Computed values

| Formula | Case | Theory | Remark | Result |
|---|---|---|---|---|
| elemental silicon | vacancy (VSi), most favourable atomic arrangement for each defect charge | DD-r2SCAN | the spin is unsure | lowest principal value of the elastic dipole (positive if it expands the crystal) (charge 0) -19.9 eV; middle principal value of the elastic dipole (positive if it expands the crystal) (charge 0) -19.9 eV; highest principal value of the elastic dipole (positive if it expands the crystal) (charge 0) 0.7 eV |
| Kr + Sn system (two neutral atoms in free space) | lowest state identified, spin-unrestricted SCF | scalar-relativistic r2SCAN | - | expectation value of S² (1.3 Å apart) 2.01; expectation value of S² (1.4 Å apart) 2.01; expectation value of S² (1.5 Å apart) 2.01; expectation value of S² (1.6 Å apart) 2.01; expectation value of S² (1.8 Å apart) 2.01; expectation value of S² (2 Å apart) 2.01 |
| Me-amd loss from adsorbed Al(Me-amd)(CH3)2, giving Al(CH3)2* + Me-amd*, on Al/Rh-terminated RhAl(110) | Me-amd: N,N'-dimethylacetamidinate | harmonic transition-state theory on RPBE//rev-vdW-DF2 | only an estimate, as no saddle converged; the reactant is unbound in this method, so this means little | log10 of the forward rate constant in s⁻¹ (200 °C) 11.0; log10 of the forward rate constant in s⁻¹ (300 °C) 11.3; log10 of the forward rate constant in s⁻¹ (400 °C) 11.6 |
| anatase (titanium(IV) oxide) | - | DFT (PBEsol) | the same calculation in r2SCAN+rVV10 missed its lab check | static dielectric constant (at 0 K) 51.9 |
| one Mn atom on free-standing monolayer h-BN with a four-atom hole (one N and its three neighbours) | where it lands | r2SCAN+rVV10 | - | Bader charge of Mn 1.53 e; Hirshfeld moment of Mn 3.89 μB; net spin moment 3 μB; shortest Mn-N distance 1.80 Å; shortest Mn-B distance 2.36 Å |
| a-InGaZnO (In:Ga:Zn = 4:2:3) | O atom (neighbours Zn at 1.92 Å (which has 3 O), Ga at 2.10 Å (5 O), In at 2.10 Å (5 O), In at 2.58 Å (6 O); 3.3 Å from the defect) at an O vacancy (charge 0; the missing O was bonded to 1 In, 1 Ga and 1 Zn; nearest metals Ga at 1.5 Å, In at 1.7 Å, Zn at 2.3 Å, In at 3.2 Å and Zn at 3.4 Å) | LAK on r2SCAN geometries | such values missed their lab check; a learned potential made the glass | quadrupole coupling C_Q of ¹⁷O 1.54 MHz; field-gradient asymmetry η 0.30 |
| Sb-doped In2O3 (Ia-3, 9.5×10²⁰ cm⁻³, 3.12% of In sites substituted) | neutral dopant in a periodic supercell, site coordinated by 6 O, undoped r2SCAN lattice parameters, site symmetry -3, without SOC | r2SCAN meta-GGA | not checked against measurements; another form is close in energy, and other methods may prefer it | Fermi level above the conduction band edge (undoped host with as many electrons in rigid bands) 1.691 eV; density of states at the Fermi level (undoped host with as many electrons in rigid bands) 2.4e+21 per eV per cm³ |
| amorphous ternary oxide containing indium and gallium in a mole ratio of 3 to 1 | O atom (bonded to 4 In; 2.63 Å from the defect) at an O vacancy holding one H (charge -1; as H on metal; the missing O was bonded to 3 In and 1 Ga; nearest metals In at 2.0 Å, Ga at 2.1 Å, In at 2.5 Å, In at 3.3 Å and In at 3.6 Å) | r2SCAN meta-GGA | such values missed their lab check; a learned potential made the glass; it may ionize in a larger cell; metals trap two of the electrons, and in HSE06 such forms are almost never as stable as charge +1; includes a lasting rearrangement of the glass | quadrupole coupling C_Q of ¹⁷O -2.27 MHz; field-gradient asymmetry η 0.23 |
| monoclinic (P21/c) HfO2 with Al on 6.25% of the cation sites and compensating vacancies on 1.56% of the O sites | clamped to the polar phase's (001) plane at +2% biaxial strain, in its own lowest orientation, one quasi-random Hf30Al2O63 cell | r2SCAN+rVV10 | - | density 9.749 g/cm³; effective polar phonon frequency 343 cm-1 |
| gas-phase reaction Se(NMe2)2 → Se(NMe2) + NMe2 | - | a collision-limit estimate on ωB97M(2)//PBE0-D3(BJ) | not checked against measurements | log10 of an upper bound on the high-pressure rate constant in s⁻¹ (200 °C) -0.4; log10 of an upper bound on the high-pressure rate constant in s⁻¹ (300 °C) 3.1; log10 of an upper bound on the high-pressure rate constant in s⁻¹ (400 °C) 5.6 |
| amorphous In-Zn oxide (In:Zn = 1:5) | Zn atom (bonded to 4 O; 2.51 Å from the defect) at interstitial H (charge -1; as a hydroxyl; nearest metals Zn at 2.4 Å, Zn at 2.5 Å, Zn at 2.5 Å, Zn at 2.5 Å and Zn at 2.6 Å) | r2SCAN meta-GGA | such values missed their lab check; a learned potential made the glass; it may ionize in a larger cell; metals trap two of the electrons, and in HSE06 such forms are almost never as stable as charge +1 | quadrupole coupling C_Q of ⁶⁷Zn -22.4 MHz; field-gradient asymmetry η 0.77 |
| Ni_int inside the layer in free-standing GaSe monolayer | - | dielectric-dependent range-separated hybrid r2SCAN | - | most stable charge with Fermi level in mid gap 0.00 e; highest stable charge 1 e; lowest stable charge -1 e |
| amorphous ternary oxide containing gallium and zinc in a mole ratio of 5 to 1 | O atom (bonded to 3 Ga; 3.20 Å from the defect) at an O vacancy (charge 0; the missing O was bonded to 2 Ga and 2 Zn; nearest metals Zn at 1.6 Å, Ga at 1.6 Å, Zn at 2.2 Å, Ga at 2.3 Å and Ga at 3.2 Å) | r2SCAN meta-GGA | such values missed their lab check; a learned potential made the glass; the sign means little, as η is near 1 | quadrupole coupling C_Q of ¹⁷O 5.23 MHz; field-gradient asymmetry η 0.99 |
| gaseous MnOF | name: fluorooxomanganese | ωB97X-D3(BJ) | - | harmonic wavenumber (mode 1 of 4 in ascending order) 79 cm-1; harmonic wavenumber (mode 2 of 4 in ascending order) 128 cm-1; harmonic wavenumber (mode 3 of 4 in ascending order) 537 cm-1; harmonic wavenumber (mode 4 of 4 in ascending order) 697 cm-1 |
| carbon-doped GaAs (F-43m) with a dopant concentration of 6.9×10²⁰ atoms/cm³ (3.12% of the gallium replaced) | without spin-orbit coupling, periodic arrangement of neutral dopant atoms, undoped bulk r2SCAN cell dimensions | r2SCAN meta-GGA | not checked against measurements; its carriers are neither clearly free nor bound | shift of the valence band edge on doping (aligned at the host's cores) -0.026 eV; spectral weight kept by the valence band edge 97 %; share of the valence band edge on C 0.5 % |
| an isolated pair of neutral N and Zr atoms | lowest electronic state found, classical scattering by the repulsive part of the potential, Zr striking N at rest, by laboratory energy | scalar-relativistic r2SCAN | not checked against measurements | nuclear stopping cross section (at 751 eV) 433 eV Å²; nuclear stopping cross section (at 2254 eV) 795 eV Å²; nuclear stopping cross section (at 7513 eV) 1260 eV Å²; nuclear stopping cross section (at 22538 eV) 1670 eV Å² |
| InGaZnO4 (R3m) with [Sn_In] = 4.9×10²⁰ cm⁻³ (4% of all In sites) | gallium and zinc occupying different crystal layers, neutral dopant superlattice, r2SCAN cell parameters of the undoped host, SOC excluded | TASK on r2SCAN geometries | not checked against measurements | number of free electrons per dopant 1 |
| gas-phase dissociative electron attachment e⁻ + Si(OEt) → Si + OEt⁻ | - | r2SCAN-D4//ωB97X-D3(BJ) | not checked against measurements | thermochemical threshold energy at 0 K 2.86 eV |
| a-InGaZnO (In:Ga:Zn = 5:1:3) | Zn atom (bonded to 4 O at 1.95 to 2.03 Å), sample 1, generated by quenching, no defect introduced | HSE06 on r2SCAN geometries | such values missed their lab check; a learned potential made the glass; the sign means little, as η is near 1 | quadrupole coupling C_Q of ⁶⁷Zn -14.3 MHz |
| hydrogenated amorphous silicon nitride (a-SiN:H, 20 at.% H, Si44N62H26 supercell) | one H2 molecule | rev-vdW-DF2 on r2SCAN+rVV10 geometries | not checked against measurements; the glass is a bond-switching model | barrier to permeation (highest point of the easiest path through the glass, relative to the free gas, median over 5 cells) 0.94 eV; barrier to diffusion (highest point of the easiest path through the glass, relative to the lowest site, median over 5 cells) 0.90 eV |
| NH2/NH-terminated amorphous Si3N4 (4.3 NH2/nm², 4.3 NH/nm²) | bis(ethylcyclopentadienyl)ruthenium adsorbed on a full inhibitor layer of 2,2,6,6-tetramethyl-3,5-heptanedione (enol) (bound by Hthd + NH2* → C11H19O2* + NH3; 1.7 per nm²), simulation cell cross-section 1.16 nm² | r2SCAN+rVV10 | one patch of a glass that a learned potential made; the slab has a lower form | shortest distance from the molecule's H to an inhibitor's H 2.15 Å; height of the precursor's Ru above the undisturbed layer's top heavy atom 2.1 Å; net Bader charge of the adsorbed molecule 0.00 e |
| indium mononitride | In-site Zr (ZrIn), μ_Zr = -3.96 eV and μ_In = 0 eV, referenced to the elements | r2SCAN with HSE06 band edges + a hydrogenic model with r2SCAN's band mass | an unsure finite-size correction; not checked against measurements | formation energy with Fermi level at valence band top (charge 0) -0.58 eV |
| reaction Mo((CH3)3CN)2(NH)* → Mo((CH3)3CN)2* + NH* on Mo/N-terminated β-Mo2N(001) | - | r2SCAN+rVV10//rev-vdW-DF2 | the same calculation in rev-vdW-DF2 missed its lab check | activation barrier from the adsorbed reactant 1.21 eV |
| a-InGaZnO (In:Ga:Zn = 4:1:1) | O atom (bonded to 3 In; 3.80 Å from the defect) at an O vacancy holding two H (charge +2; as one H on metal and a hydroxyl; the missing O was bonded to 4 In; nearest metals In at 2.1 Å, In at 2.2 Å, In at 2.3 Å, In at 2.7 Å and In at 3.6 Å) | LAK on r2SCAN geometries | such values missed their lab check; a learned potential made the glass; includes a lasting rearrangement of the glass | quadrupole coupling C_Q of ¹⁷O 5.20 MHz |